PW91 run on AlScGaN3 (I4mm), (110) surface, 4.3 Å film finished: EA = 2.95 eV
DFT (PBE) run on SnPtS4 (P2/m), sheet, 1 layer finished: EA = 4.87 eV
DFT (PBEsol) run on SiO2, (100) film, roughly 8 angstroms thick finished: EA = 2.59 eV
DFT (PBE) run on BiNbLi2O6 (R-3), (11-20) surface plane, film 10.5 angstroms in thickness finished: EA = 6.28 eV
MS2 run on BC2N (P2221), (110) surface plane, film 12.8 angstroms in thickness finished: EA = 4.97 eV
DFT (r2SCAN) run on chalcopyrite CdSnAs2 (I-42d), (110) surface, 6.5 Å film finished: EA = 4.65 eV; vs experiment: CdSnAs2 (I-42d): electron affinity = 4.9 eV
DFT (r2SCAN) run on Si-III, (110) surface plane, 7.1 Å film with H-terminated surfaces finished: EA = 3.51 eV
DFT (PBE) run on ordered GaP0.5Sb0.5 (R3m), (11-20) surface plane, film 6.2 angstroms in thickness finished: EA = 4.73 eV
vdW-DF-cx run on ordered W0.5Mo0.5S2 (Cm), sheet, 1-layer slab finished: EA = 4.16 eV
DFT (PBE) run on GaRbF4, (100) film, ~7 Å thick, indexed on the ordered crystal's axes, outermost F replaced by Cl finished: EA = 2.79 eV
HSE06@PBE run on 2H-Si0.5Ge0.5, (10-10) surface plane, 13.5 Å film with H-terminated surfaces finished: EA = 3.34 eV
PBE+D3 run on BiSbSeTe2 (P2/m), sheet, 1 layer finished: EA = 4.34 eV
r2SCAN+rVV10 run on GaBP2 (P-4m2), (100) surface plane, film 8.8 angstroms in thickness finished: EA = 4.83 eV
RPBE run on Al2O3, (100) film, roughly 12 Å in thickness, outermost Al sites occupied by Ga finished: EA = 3.15 eV
DFT (PBE) run on MgSiP2 (Pna21), (010) surface plane, film 12.1 angstroms in thickness finished: EA = 3.93 eV
PBE+D3(BJ) run on WSSe (Pm), sheet, 1 layer (remark: doubtful) finished: EA = 3.23 eV
DFT (r2SCAN) run on Zn2Cd2Se3Te (Cm), (010) surface plane, film 6.3 angstroms in thickness finished: EA = 3.58 eV
PW91 run on ZnHgBeTe3 (Cm), (010) surface plane, film 6.4 angstroms in thickness finished: EA = 3.70 eV
PBE+D3(BJ) run on Hf2ZrTiN4Br4 (Fmm2), sheet, 1 layer (remark: doubtful) finished: EA = 4.96 eV
PBEsol+D3(BJ) run on In8Te2Se5S (Pm), sheet, 2 layers (remark: doubtful) finished: EA = 4.54 eV
DFT (PBE) run on TlYBr4 (Cmmm), (010) surface plane, film 5.2 angstroms in thickness finished: EA = 3.10 eV
PBE+D3(BJ) run on ordered In0.5Al0.5N (Pna21), (100) surface plane, film 8.6 angstroms in thickness finished: EA = 4.13 eV
DFT (LDA) run on ordered Sc0.5In0.5N (P4/mmm), (110) surface plane, film 9.1 angstroms in thickness finished: EA = 3.92 eV
revPBE+D3(BJ) run on ordered InSe0.5S0.5 (P3m1), sheet, number of layers: 4 (remark: doubtful) finished: EA = 4.49 eV